DFT results

Task: estimate the HISS result for NaLiO (Cmmm) (remark: doubtful: the cell and its end members may not have kept one structure).
Answer: Li₂O–Na₂O mixing energy (P42/mnm endmembers as reference) 36.06 meV per atom